Calculated properties

Q: What does r²SCAN give for the Σ19 (532)[-111] symmetric tilt grain boundary in diamond-cubic Si (remark: from thin grains and few k-points, so it can be tenths of an eV off)?
A: The highest occupied level relative to the bulk valence band maximum is -0.11 eV and the lowest unoccupied level relative to the bulk CBM is 0.19 eV.